DFT results

Within BEEF-vdW, Zn3Si (Cmmm) is found to have a transverse acoustic velocity vT in polycrystalline form of 1.452 km s⁻¹ and an elastic Debye temperature θD of 196.3 K. Mn2Fe2Ni (I4mm) was studied in PBEsol (remark: doubtful), where its transverse acoustic velocity vT in polycrystalline form equals 3.525 km s⁻¹ and its elastic Debye temperature θD equals 531.8 K. Within PBEsol, Mg2SiTeSe3 (Cm) is found to have a transverse acoustic velocity vT in polycrystalline form of 1.660 km s⁻¹ and an elastic Debye temperature θD of 182.2 K. Within PBEsol, Ta3Au (Cmmm) is found to have a transverse acoustic velocity vT in polycrystalline form of 1.911 km s⁻¹ and an elastic Debye temperature θD of 247.5 K. Ti2VAlN2 (Imm2) was studied in PBEsol, where its transverse acoustic velocity vT in polycrystalline form equals 4.256 km s⁻¹ and its elastic Debye temperature θD equals 626.2 K. RuPt (P4/mmm) was studied in PBEsol, where its transverse acoustic velocity vT in polycrystalline form equals 3.147 km s⁻¹ and its elastic Debye temperature θD equals 431.5 K. K2CdPbO4 (P2/m) was studied in HISS+SOC, where its transverse acoustic velocity vT in polycrystalline form equals 2.671 km s⁻¹ and its elastic Debye temperature θD equals 359.2 K. Ac4Se3SCl4 (P-43m) was studied in PBEsol, where its transverse acoustic velocity vT in polycrystalline form equals 1.824 km s⁻¹ and its elastic Debye temperature θD equals 196.8 K. Within MACE-MPA-0 (machine-learned potential), Hf8Rh2AgAu (I4/mmm) is found to have a transverse acoustic velocity vT in polycrystalline form of 2.030 km s⁻¹ and an elastic Debye temperature θD of 251.6 K. Ba3Mg3Pd3Zn2Cd (Cm) was studied in MACE-MPA-0 (machine-learned potential), where its transverse acoustic velocity vT in polycrystalline form equals 1.677 km s⁻¹ and its elastic Debye temperature θD equals 183.8 K. Cr2NiPt5 (I4/mmm) was studied in MACE-MPA-0 (machine-learned potential), where its transverse acoustic velocity vT in polycrystalline form equals 2.586 km s⁻¹ and its elastic Debye temperature θD equals 352.1 K. TaNbNi6 (Cmmm) was studied in PET-OMAD-S (machine-learned potential), where its transverse acoustic velocity vT in polycrystalline form equals 3.070 km s⁻¹ and its elastic Debye temperature θD equals 446.8 K. Within PBEsol, Cs2GeS3 (C2/m) is found to have a transverse acoustic velocity vT in polycrystalline form of 1.325 km s⁻¹ and an elastic Debye temperature θD of 137.3 K. Within B3LYP, CuMn2InS4 (I-42m) is found to have a transverse acoustic velocity vT in polycrystalline form of 2.476 km s⁻¹ and an elastic Debye temperature θD of 291.5 K. AgCuGa2Te3S (Cm) was studied in PBEsol, where its transverse acoustic velocity vT in polycrystalline form equals 1.939 km s⁻¹ and its elastic Debye temperature θD equals 218.9 K. Mg2CdHgSe4 (I-4) was studied in MACE-MPA-0 (machine-learned potential), where its transverse acoustic velocity vT in polycrystalline form equals 1.772 km s⁻¹ and its elastic Debye temperature θD equals 193.0 K. BaSr3S4 (Cmmm) was studied in HSE06, where its transverse acoustic velocity vT in polycrystalline form equals 2.881 km s⁻¹ and its elastic Debye temperature θD equals 310.1 K. Within HSE06, SrBaAl2 (Amm2) is found to have a transverse acoustic velocity vT in polycrystalline form of 1.967 km s⁻¹ and an elastic Debye temperature θD of 196.7 K. CsRbO2 (C222_1) was studied in MACE-MPA-0 (machine-learned potential), where its transverse acoustic velocity vT in polycrystalline form equals 1.275 km s⁻¹ and its elastic Debye temperature θD equals 143.7 K. Cr4IrRh3 (I4/mmm) was studied in HSE06, where its transverse acoustic velocity vT in polycrystalline form equals 3.937 km s⁻¹ and its elastic Debye temperature θD equals 561.6 K. Within SevenNet-0 (machine-learned potential), BaSr3Cu2O4Se2 (I4mm) is found to have a transverse acoustic velocity vT in polycrystalline form of 2.330 km s⁻¹ and an elastic Debye temperature θD of 290.7 K. Within r2SCAN, EuAg2GaGe (I4mm) is found to have a transverse acoustic velocity vT in polycrystalline form of 1.982 km s⁻¹ and an elastic Debye temperature θD of 239.9 K. Within AM05, Al4PAs3 (Pmm2) is found to have a transverse acoustic velocity vT in polycrystalline form of 3.502 km s⁻¹ and an elastic Debye temperature θD of 411.7 K. Within PET-MAD-S 1.6 (machine-learned potential), ZrNbAl3Ga (R3m) is found to have a transverse acoustic velocity vT in polycrystalline form of 4.109 km s⁻¹ and an elastic Debye temperature θD of 533.1 K. PdSnSb2 (Cmmm) was studied in HSE06, where its transverse acoustic velocity vT in polycrystalline form equals 1.493 km s⁻¹ and its elastic Debye temperature θD equals 173.2 K. Within GAM, Ta2NbAsP2 (Cc) is found to have a transverse acoustic velocity vT in polycrystalline form of 3.367 km s⁻¹ and an elastic Debye temperature θD of 446.9 K. Within PBEsol, KSnS3 (P-1) is found to have a transverse acoustic velocity vT in polycrystalline form of 1.643 km s⁻¹ and an elastic Debye temperature θD of 181.6 K. K2MgZnF6 (Fm-3m) was studied in PBEsol, where its transverse acoustic velocity vT in polycrystalline form equals 3.363 km s⁻¹ and its elastic Debye temperature θD equals 474.6 K. Within SevenNet-l3i5 (machine-learned potential), NbWRu6Si4 (I4/mmm) is found to have a transverse acoustic velocity vT in polycrystalline form of 2.430 km s⁻¹ and an elastic Debye temperature θD of 340.2 K. Within PBEsol, YAgTeSe (Cmm2) is found to have a transverse acoustic velocity vT in polycrystalline form of 1.925 km s⁻¹ and an elastic Debye temperature θD of 216.9 K. Y2AlInO6 (Cm) was studied in PBEsol, where its transverse acoustic velocity vT in polycrystalline form equals 3.696 km s⁻¹ and its elastic Debye temperature θD equals 527.6 K. 4H-copper (P6_3/mmc) was studied in r2SCAN, where its transverse acoustic velocity vT in polycrystalline form equals 2.426 km s⁻¹ and its elastic Debye temperature θD equals 359.9 K. In experiments on Cu (A1 (fcc), Fm-3m), the transverse speed of sound is 2320 m/s, or 2.32 km/s. In experiments on Cu (phase not stated), the Debye temperature is 330 K (from elastic constants, derived from measured sound speeds).